[HSE06 hybrid DFT] 4H-SiC (space group P63mc), B on C's site next to a vacancy of C, 4H polytype, charge 0, spin 1/2, on the quasi-cubic site of C and the quasi-cubic site of C, about C1 symmetry, nucleus: Si with 3 C at 1.86 to 1.92 Å, 3.01 Å from the atom with the most spin: atomic spin population (Voronoi partitioning) = 0.100 electrons, spin-up minus spin-down s occupation in the atom's PAW sphere = 0.006 electrons, p-projected spin magnetization within the atom's PAW sphere = 0.024 electrons, d-projected spin magnetization within the atom's PAW sphere = 0.008 electrons
[HSE06 hybrid DFT] diamond cubic Si (space group Fd-3m), vacancy of Si, charge -1, spin 1/2, about C2v symmetry, nucleus: Si with 4 Si at 2.36 to 2.37 Å, 6.12 Å from the atom with the most spin, mean of 2 alike (remark: not the lowest state that a search found; the ground state is unsure): atomic spin population (Voronoi partitioning) = 0.014 electrons, spin-up minus spin-down s occupation in the atom's PAW sphere = 0.001 electrons, p-projected spin magnetization within the atom's PAW sphere = 0.005 electrons, d-projected spin magnetization within the atom's PAW sphere = 0.001 electrons
[PBEsol on HSE06 geometries] alpha-quartz SiO2 (space group P3221), B on Si's site next to B on Si's site, charge -1, spin 1/2, about C1 symmetry, nucleus: Si with 4 O at 1.59 to 1.63 Å, 3.42 Å from the atom with the most spin: atomic spin population (Voronoi partitioning) = 0.001 electrons
[DD-PBE0 on HSE06 geometries] monoclinic HfO2 (space group P21/c), Ru on Hf's site, charge +1, spin 3/2, about C1 symmetry, nucleus: Hf with 7 O at 2.03 to 2.22 Å, 3.18 Å from the atom with the most spin: atomic spin population (Voronoi partitioning) = 0.002 electrons
[DD-PBE0 on HSE06 geometries] rutile titanium dioxide (space group P4_2/mnm), (H_i–H_i) defect complex, charge 0, spin 1, about C1 symmetry, nucleus: Ti with 6 O at 1.98 to 2.04 Å, with the most spin: atomic spin population (Voronoi partitioning) = 0.607 electrons
[PBEsol on HSE06 geometries] cubic gallium phosphide, point defect V_P, charge +2, spin 1/2, about C3v symmetry, nucleus: Ga with 4 P at 2.35 to 2.40 Å, 6.84 Å from the atom with the most spin, mean of 3 alike (remark: this charge is never the stable one): atomic spin population (Voronoi partitioning) = 0.004 electrons
[PBEsol on HSE06 geometries] Si2N2O (space group Cmc21), Cu on Si's site, charge 0, spin 3/2, about C1 symmetry, nucleus: Si with 1 O at 1.62 Å and 3 N at 1.71 to 1.73 Å, 3.16 Å from the atom with the most spin: atomic spin population (Voronoi partitioning) = 0.005 electrons
[HSE06 hybrid DFT] β-Si3N4 (space group P63/m), C on N's site next to interstitial O, charge 0, spin 1/2, on the N site with 3 Si at a mean 1.74 Å, about Cs symmetry, nucleus: Si with 4 N at 1.73 to 1.74 Å, 4.81 Å from the atom with the most spin, mean of 2 alike: atomic spin population (Voronoi partitioning) = 0.003 electrons, spin-up minus spin-down s occupation in the atom's PAW sphere = 0.001 electrons, p-projected spin magnetization within the atom's PAW sphere = 0.001 electrons, d-projected spin magnetization within the atom's PAW sphere = 0.001 electrons
[r2SCAN on HSE06 geometries] rutile SnO2 (space group P42/mnm), N on O's site next to a vacancy of O, charge +2, spin 1/2, about C2v symmetry, nucleus: Sn with 4 O at 1.96 to 2.04 Å and 1 N at 2.07 Å, 2.07 Å from the atom with the most spin, mean of 2 alike: atomic spin population (Voronoi partitioning) = -0.012 electrons
[PBEsol on HSE06 geometries] monoclinic ZrO2 (space group P21/c), vacancy of O, charge +1, spin 1/2, on the O site with 3 Zr at a mean 2.09 Å, about C1 symmetry, nucleus: Zr with 6 O at 2.04 to 2.26 Å, with the most spin: atomic spin population (Voronoi partitioning) = 0.257 electrons
[PBEsol on HSE06 geometries] corundum (alumina), (Si_Al–H_i) defect complex, charge +1, spin 1/2, about C1 symmetry, nucleus: Si with 6 O at 1.76 to 1.88 Å, part of the defect, 3.61 Å from the atom with the most spin (remark: this charge is never the stable one): atomic spin population (Voronoi partitioning) = 0.004 electrons
[PBEsol on HSE06 geometries] HfSiO4 (space group I41/amd), Al on Si's site, charge 0, spin 1/2, about Cs symmetry, nucleus: Si with 4 O at 1.62 to 1.63 Å, 3.29 Å from the atom with the most spin (remark: a lower, rearranged state exists): atomic spin population (Voronoi partitioning) = -0.001 electrons